Computed values

## amorphous In-Ga-Zn oxide (In:Ga:Zn = 3:1:1), O atom (bonded to 1 In, 1 Ga and 1 Zn; 3.99 Å from the defect) at interstitial H (charge -1; as a hydroxyl; nearest metals Zn at 2.3 Å, Zn at 2.4 Å, Ga at 2.5 Å, Ga at 2.6 Å and In at 2.6 Å)
LAK on r2SCAN geometries results
remark: such values missed their lab check; a learned potential made the glass; it may ionize in a larger cell; metals trap two of the electrons, and in HSE06 such forms are almost never as stable as charge +1
electric quadrupole coupling constant C_Q of the O-17 nucleus: 4.78 MHz

## a-InGaZnO (In:Ga:Zn = 5:1:6), O atom (bonded to 2 In, 1 Ga and 1 Zn at 1.92 to 2.40 Å), sample 4, generated by quenching, no defect introduced
r2SCAN with semicore states results
remark: such values missed their lab check; a learned potential made the glass
electric quadrupole coupling constant C_Q of the O-17 nucleus: -2.64 MHz

## loss of H⁻ from RuO2H2 on gas-phase electron attachment to leave neutral RuO2H
r2SCAN-D4//ωB97X-D3(BJ) results
remark: not checked against measurements
thermochemical threshold Eth(0 K): 2.34 eV

## clean NiSi(010) (Pnma setting, b the shortest axis), Si atom (in Cl3Si; bonded to 3 Cl, and to Si of the surface) of reacted SiCl4 (split into Cl3Si (on Ni and Si) and Cl (on Si)), at a coverage of 0.89/nm²
r2SCAN+rVV10 results
remark: the thin slab distorts; the surface is metastable, as it has a lower form; other products may be lower
length of the shortest silicon–chlorine bond: 2.04 angstrom
maximum Si–Cl bond length: 2.12 angstrom
Si–Si(surface) bond distance: 2.34 angstrom
z coordinate relative to the highest non-hydrogen atom of the slab without adsorbate: 2.2 angstrom